* LaSb (F4̄3m, No. 216): PET-OMat-S (machine-learned potential) enthalpy of formation -0.73 eV/atom; vs lab value: LaSb (NaCl type, Fm-3m): formation enthalpy -70.8 kcal/mol
* BiSb₃S₃Te₃ (Pm, No. 6): rev-vdW-DF2 enthalpy of formation -0.23 eV/atom
* HgTe (P6₃/mmc, No. 194): RPA@r²SCAN (remark: doubtful: it includes the strain energy of another functional's geometry) enthalpy of formation 0.02 eV/atom; vs lab value: HgTe (F-43m): formation enthalpy -7.6 kcal/mol (298 K)
* PbInN (P4/nmm): DFT (LDA) enthalpy of formation 0.22 eV/atom
* Co₂PtCu₂ (R3̄m, No. 166): SevenNet-0 (machine-learned potential) enthalpy of formation 0.11 eV/atom
* WCrNi₆ (Pmm2, No. 25): DFT-HSE06 (remark: doubtful: it includes the strain energy of another functional's geometry) enthalpy of formation 0.11 eV/atom
* Sc₃As₂Se (P3̄m1, No. 164): DFT (LDA) (remark: doubtful: it includes the strain energy of another functional's geometry) enthalpy of formation -1.58 eV/atom
* CaSnCd₂O₄ (P1, No. 1): MACE-MPA-0+D3(BJ) (machine-learned potential) enthalpy of formation -1.68 eV/atom
* Pb3Zn4S7 (Cm): DFT-r2SCAN enthalpy of formation -0.73 eV/atom
* Co₄CuAg (P4/mmm, No. 123): DFT-r2SCAN enthalpy of formation 0.20 eV/atom
* Y₂SSe₂ (R3m, No. 160): r²SCAN+D3(BJ) enthalpy of formation -2.23 eV/atom
* W₅SiN₆ (P3m1, No. 156): MACE-MPA-0 (machine-learned potential) enthalpy of formation -0.29 eV/atom